When NbRu (P4/mmm) is measured, a = 3.106 Å (β' martensite, tetragonal, intermediate-temperature phase). r2SCAN gives tetragonal NbRu (remark: the lattice has imaginary phonons at 295 K in one or more functionals) a length of lattice vector a of 3.051 Å and a cell length c of 3.390 Å.
ωB97M-V//r2SCAN+rVV10 gives the reaction N-H* + AlHMe2 → N-AlMe2* + H2 (AlHMe2 = hydridodimethylaluminium) on amorphous Si$_{3}$N$_{4}$ surface with 4.3 NH$_{2}$ nm⁻² and 4.3 NH nm⁻² (slab cell with a surface area of 1.16 nm²) (remark: not checked against measurements; its edge-sharing tetrahedra may be unusually reactive; one patch of a glass that a learned potential made; the slab has a lower form) an overall reaction energy, separated reactants to separated products of -2.03 eV.
HSE06 predicts that a vacancy of In in bixbyite In2O3 (space group Ia-3) (in its lowest form at each charge) (remark: the supercell may bias an open shell's anisotropy; not checked against measurements) has a biaxial strain coefficient of the defect formation energy ((001) plane, tensile positive), lowest value over all orientations, charge state 0 of -72 meV/%, a max. slope of formation energy vs. (001) biaxial tensile strain across orientational variants of the defect, charge 0 of 1 meV/%, a minimum ∂E$_{form}$/∂ε over orientations, uniaxial tension along [110] with lateral relaxation, charge state 0 of -60 meV/% and a strain sensitivity of the defect formation energy under [110] uniaxial tensile stress, signed maximum over orientations (q = 0) of 60 meV/%.
r2SCAN gives the Na$_{\mathrm{Ca}}$ defect in fluorite calcium fluoride a N$_{unpaired}$ (q = 0) of 1 and a N$_{unpaired}$ (q = -1) of 0.0.
LDA on r2SCAN+rVV10 geometries gives an isolated slab with 6 metal-atom layers built from bulk ferroelectric Pca21 Hf$_{0.5}$Zr$_{0.5}$O$_{2}$ in the (001) orientation (polar axis c, Hf and Zr in alternate planes, 1×2 cell, with 2 × (OH⁻ added on the positive face and H⁺ added on the negative face), doped with 1 La for Hf and 1 interstitial H per 53 Å² cell, dopants in the outermost cation layer at the polarization's positive face) (remark: not checked against measurements) a ΔE$_{sol}$ (host + hexagonal La$_{2}$O$_{3}$ + H$_{2}$O → doped host + monoclinic HfO$_{2}$) of -1.996 eV per La.
r2SCAN+rVV10 predicts that polar orthorhombic HfO$_{2}$ containing Si on 12.5% of the cation sites in a planar arrangement, adjacent cation planes normal to the a axis being filled in turn (at zero stress, Hf$_{28}$Si$_{4}$O$_{64}$ supercell without domain walls, tensor axes: 1 long axis, 3 along P (P = 0 in fluorite)) (remark: not checked against measurements) has an elastic stiffness coefficient c11 (Voigt notation) of 366 GPa, an elastic stiffness coefficient c22 (Voigt notation) of 391 GPa, an elastic stiffness coefficient c33 (Voigt notation) of 393 GPa, an elastic stiffness coefficient c23 (Voigt notation) of 143 GPa, an elastic stiffness coefficient c13 (Voigt notation) of 114 GPa and an elastic stiffness coefficient c12 (Voigt notation) of 148 GPa.
rev-vdW-DF2//r2SCAN+rVV10 gives Ti(OMe)4 adsorbed on bare anatase TiO2(101) (adsorbed as the whole molecule, 0.86 per square nanometre) (remark: not checked against measurements; counts from the monomer, though the vapour can be largely dimers) a ΔE$_{ads}$ (negative means binding) of -2.23 eV.
PBEsol on rescaled r2SCAN geometries gives cubic aluminum (space group Fm$\bar{3}$m) (remark: not checked against measurements) a ballistic conductance per cross-sectional area of the bulk crystal for [110] transport at 300 K of 1.46 ×10¹⁵ S/m².
scalar-relativistic r2SCAN predicts that an isolated pair of neutral Ca and Ta atoms (lowest electronic state found, spin-unrestricted) has a ⟨S^2⟩ at 0.7 Å separation of 0.75, a ⟨S^2⟩ at 0.8 Å separation of 0.75, a ⟨S^2⟩ at 0.9 Å separation of 3.76, a ⟨S^2⟩ at 1 Å separation of 0.76, a ⟨S^2⟩ at 1.1 Å separation of 3.76 and a ⟨S^2⟩ at 1.2 Å separation of 3.76.
optB88-vdW//rev-vdW-DF2 predicts that CHNCH(ads) → CHNC(ads) + H(ads) on the Ir(111) surface (remark: not checked against measurements) has a surface reaction energy ΔE, each adsorbate in its own cell of 0.14 eV.
PBEsol on rescaled r2SCAN geometries gives H trapped at a vacancy of Ni in Ni2Al3 (space group P-3m1) (remark: not checked against measurements) a log10 of the vacancy concentration per host atom required to trap 50% of the H at 100 °C of -4.1, a log10 of the vacancy concentration per host atom required to trap 50% of the H at 400 °C of -2.6 and a log10 of the vacancy concentration per host atom required to trap 50% of the H at 800 °C of -1.9.
HSE06 on r2SCAN geometries gives an O atom (bonded to 3 In and 1 Ga at 1.92 to 2.27 Å) in In-Ga-Zn oxide (amorphous, 4:2:3 metal atomic ratio) (quenched, defect-free, sample ID 3) (remark: such values missed their lab check; a learned potential made the glass) a NQCC C_Q for ¹⁷O of -2.06 MHz.